Calculated properties

Ba2Ag4Sb3As (P-4m2, No. 115) by r2SCAN+rVV10 -> CIE 1976 lightness 66, color coordinate a* -1, b* value -8, CIELAB chroma C* 8